{"formula": "reaction Rh(MeCp)(chd)* → Rh(chd)* + (MeCp)* on Rh(111) precovered with 7.6 CO per nm²", "case": "1.57 nm² cell, chd: 1,3-cyclohexadiene", "xc": "r2SCAN+rVV10//rev-vdW-DF2", "remark": "the same calculation in rev-vdW-DF2 missed its lab check on clean surfaces' barriers; any barrier to entering the layer is left out; the saddle is mainly another motion than the bond's breaking; the slab's lower magnetic state isn't used", "apparent activation energy relative to the gas-phase reactant [eV]": -2.31}
{"formula": "the reaction H2O* → OH* + H* on Ir(111) precovered with 2.9 CH2CHCH2 per nm²", "case": "1.03 nm² cell", "xc": "r2SCAN+rVV10//rev-vdW-DF2", "remark": "the same calculation in rev-vdW-DF2 missed its lab check on clean surfaces' barriers; any barrier to entering the layer is left out", "apparent activation energy relative to the gas-phase reactant [eV]": 0.11}
{"formula": "reaction Ru(Me-amd)2(CO)2* → Ru(Me-amd)2(CO)* + CO* on Ru(10-15) precovered with 11.8 H per nm²", "case": "1.69 nm² cell, Me-amd: N,N'-dimethylacetamidinate", "xc": "rev-vdW-DF2", "remark": "this method missed its lab check on clean surfaces' barriers; any barrier to entering the layer is left out; DFT didn't follow the whole path", "apparent activation energy relative to the gas-phase reactant [eV]": -3.81}
{"formula": "surface reaction Al(CH3)3_ads → Al(CH3)2_ads + CH3_ads on Mo(321) with a Cl precoverage of 7.2 × 10¹⁴ atoms/cm²", "case": "1.11 nm² cell", "xc": "r2SCAN+rVV10//rev-vdW-DF2", "remark": "the same calculation in rev-vdW-DF2 missed its lab check on clean surfaces' barriers; the layer rearranges into a higher form than its reference, and a lower one may exist", "apparent activation energy relative to the gas-phase reactant [eV]": -0.77}
{"formula": "the reaction AlH3(N(CH3)3)* → AlH3* + N(CH3)3* on Al-terminated RuAl(100) precovered with 2.5 Me-amd per nm²", "case": "1.61 nm² cell, Me-amd: N,N'-dimethylacetamidinate", "xc": "optB88-vdW//rev-vdW-DF2", "remark": "the same calculation in rev-vdW-DF2 missed its lab check on clean surfaces' barriers; any barrier to entering the layer is left out; only an estimate, as no saddle converged", "apparent activation energy relative to the gas-phase reactant [eV]": -1.24}
{"formula": "surface reaction SiF3N(CH3)2* → N(CH3)2* + SiF3* on the Si termination of HfSi(210) indexed with b < c < a", "xc": "RPBE//rev-vdW-DF2", "remark": "DFT didn't follow the whole path", "apparent activation energy relative to the gas-phase reactant [eV]": 0.78}
{"formula": "the reaction SiH3OC(CH3)(CHC(CH3)(O))* → SiH2OC(CH3)(CHC(CH3)(O))* + H* on Ni/Si-terminated NiSi(010) (axes b < a < c)", "xc": "optB88-vdW//rev-vdW-DF2", "remark": "the same calculation in rev-vdW-DF2 missed its lab check; the barrier may be too low, as DFT didn't follow the whole path", "apparent activation energy relative to the gas-phase reactant [eV]": -2.77}
{"formula": "IrCl(CO)3* → IrCl(CO)2* + CO* on the (110) face of IrAl, Al/Ir-terminated, with 3.9 C2H5 nm⁻² preadsorbed", "case": "1.02 nm² cell", "xc": "r2SCAN+rVV10//rev-vdW-DF2", "remark": "the same calculation in rev-vdW-DF2 missed its lab check on clean surfaces' barriers; any barrier to entering the layer is left out", "apparent activation energy relative to the gas-phase reactant [eV]": -3.06}